CoTeS [P3m1] | HSE06 (remark: doubtful: it includes the strain energy of another functional's geometry) | formation energy per atom -0.18 eV/atom
Zr2TiN2 [C2/m] | r2SCAN | formation energy per atom -1.68 eV/atom
Mn2Ru5RhGa4 [Cm] | r2SCAN (remark: not the ground state) | formation energy per atom -0.39 eV/atom
Ge₄BiSb₃S₄Te₆ [Cm] | r2SCAN+rVV10 (remark: doubtful: it includes the strain energy of another functional's geometry) | formation energy per atom -0.11 eV/atom
strontium orthostannate [P4₂/ncm] | AM05 (remark: doubtful: it includes the strain energy of another functional's geometry) | formation energy per atom -2.53 eV/atom
rhodium silicide (Rh₂Si) [Pnma] | PBEsol | formation energy per atom -0.77 eV/atom
titanium nickel silicide (Ti₂NiSi₂) [P4/mbm] | LDA (remark: doubtful: it includes the strain energy of another functional's geometry) | formation energy per atom -0.81 eV/atom
intermetallic Sc₆Ru₄CuAu [I4/mmm] | SevenNet-0 (machine-learned potential) | formation energy per atom -0.63 eV/atom
manganese cobalt aluminum boride (MnCoAlB₂) [Amm2] | r2SCAN | formation energy per atom -0.29 eV/atom
HfSnGe₂O₈ [Cmmm] | r2SCAN | formation energy per atom -2.24 eV/atom
Rh2NiIn3 [P-3m1] | r2SCAN | formation energy per atom -0.36 eV/atom
In₂GeSTe₂ [P3m1] | PBEsol | formation energy per atom -0.24 eV/atom